Compound	Space group	System	Theory	Remark	Surface energy σ [J/m^2]
CdAg4Ba (20-21) surface	P-6m2	-	r2SCAN	-	0.70
Ti2NbZnB4	P-6m2	(0001) surface	r2SCAN	-	1.81
Nd(OH)3	P63/m	(10-10) surface	r²SCAN+rVV10	-	0.57
Ni3Si2 (110) surface	Cmcm	no spin	r2SCAN	-	1.69
Pb4Sn2Ta2O13	C2221	(100) surface	r2SCAN	-	0.87
δ-InNi (110) surface	-	no spin	r2SCAN	-	1.02
Na4Cl (01-15) surface	R-3m	-	r2SCAN	-	0.19
Ti2ZrCa3Si3O15 (100) surface	C2/c	-	r2SCAN	-	0.80
Be2N5H3B4F4 (0001) surface	P3	-	r²SCAN+rVV10	may be polar	0.16
BiRhZr (331) surface	F-43m	-	r2SCAN	may be polar	1.66
CuTe (211) surface	Fm-3m	-	r²SCAN+rVV10	-	0.32
SnAl2ZnSb4 (116) surface	I-42m	-	r2SCAN	-	0.66
Ta4SrO11 (11-22) surface	P6322	-	r2SCAN	-	1.27
Sn2SbAs3 (12-32) surface	P-3m1	-	r²SCAN+rVV10	-	0.59
TlNbO3	Fd-3m	(311) surface	r2SCAN	-	0.82
K2NiO3	Cmcm	(221) surface, no spin	r²SCAN+U	-	0.49
ZrMoN2	Pnma	(212) surface	r2SCAN	-	2.18
Tm3O4F (0001) surface	R-3m	-	PBEsol	-	0.34
TaMg2Cu3O6 (13-1) surface	C2/m	-	r2SCAN	-	0.97
Y3C (011) surface	Immm	-	r²SCAN+rVV10	-	1.16
Mo3O6F2 (001) surface	P2/m	-	r2SCAN	perhaps lowered by a distortion	0.51
Sn4Pt4TiHf3 (100) surface	P-43m	-	r2SCAN	may be polar	1.99
AlSc3Mg2S8 (01-12) surface	R-3m	-	r2SCAN	may be polar	0.80
Tl2SiTe4 (100) surface	Pnma	-	r²SCAN+rVV10	-	0.28
NaKO2 (10-12) surface	P63/mmc	-	r2SCAN	-	0.65
Sn4AlInNa2 (130) surface	P21	-	r²SCAN+rVV10	may be polar	0.68
TaNbNi6	P4/mmm	(110) surface, no spin	r2SCAN	-	2.86
calcite LuBO3 (10-14) surface	-	-	r2SCAN	-	0.99
GaHg2CuTe4 (101) surface	I-42m	-	r²SCAN+rVV10	-	0.39
Nb2B (310) surface	P42/mnm	-	r2SCAN	-	2.41
AlGaNb2Ti4H2 (001) surface	Amm2	-	PBEsol	-	1.93
Cu5Si3 (20-21) surface	P63/mcm	-	r2SCAN	perhaps lowered by a distortion	0.46